rev-vdW-DF2 run on CF2 adsorbed on bare Ru(0001), coverage 0.99 per nm², intact finished: shortest C-Ru bond length between adsorbate and surface = 2.07 Å